orthorhombic silver orthovanadate in Pmn2₁, orthorhombic was studied in r²SCAN, where its energy of formation equals -1.2 eV per atom.
FeO3 in Pm-3m (double counting: fixed, bands: pbesol, kelvin: 600) was studied in PBEsol+DMFT at 600 K with a fixed double counting, paramagnetic, where its paramagnet's gap by DMFT equals 0.0 eV, its paramagnet's largest lasting local moment along one axis by DMFT equals 1.69 μB and its largest instantaneous local moment along one axis by DMFT equals 2.33 μB.
monoclinic SnSc₂Au₂S₄ in Cm, monoclinic was studied in r2SCAN+rVV10, where its density equals 6.55 g/cm³, its energy above competing phases equals 58 meV/atom, its cohesive energy equals 4.82 eV/atom and its states at Fermi level equals 0.07 per eV per atom.
Within r²SCAN, tetragonal Co₂MgSc₃ in P4/mmm, tetragonal is found to have a calculated band gap of 0.0 eV.
Within r²SCAN, NiSi3 in Cmce is found to have a net moment of 0.0 μB per atom.
tetragonal AlCoMn₂C in P4/mmm, tetragonal was studied in r²SCAN, where its largest atomic moment equals 2.82 μB, its magnetisation equals 1.43 T, its size of the spin polarisation at Fermi level equals 37 % and its lead of parallel spins over the best other order equals 11 meV per magnetic atom.
Within r²SCAN, triclinic NiW₃ in P1̄, triclinic is found to have a density of 17.42 g/cm³, an energy above competing phases of 52 meV/atom, a cohesive energy of 7.11 eV/atom and a states at Fermi level of 0.47 per eV per atom.
Within r2SCAN+DMFT at 600 K with a fixed double counting, paramagnetic, MgVMo3N6 in P-6c2 (double counting: fixed, bands: r2scan, kelvin: 600) is found to have a paramagnet's gap by DMFT of 0.0 eV, a paramagnet's largest lasting local moment along one axis by DMFT of 0.91 μB and a largest instantaneous local moment along one axis by DMFT of 1.77 μB.
Within r²SCAN, monoclinic B₃NO₆ in C2, monoclinic is found to have a volume of 32 Å³ per atom.
Within r²SCAN, tetragonal PtNi₇Co₄H in P4/mmm, tetragonal is found to have an energy of formation of 0.0 eV per atom.
Within r²SCAN, FeRh2Al3 in P4/mmm is found to have a density of 7.32 g/cm³, an energy above competing phases of 22 meV/atom, a cohesive energy of 5.22 eV/atom and a states at Fermi level of 0.33 per eV per atom.
Within r2SCANh, monoclinic lithium manganese(III) oxide in P2₁/c, monoclinic is found to have a calculated least direct gap of 2.62 eV and a density of 4.41 g/cm³. Experiment gives LiMnO2 (orthorhombic, Pmmn) a density of 4.2 g/cm³.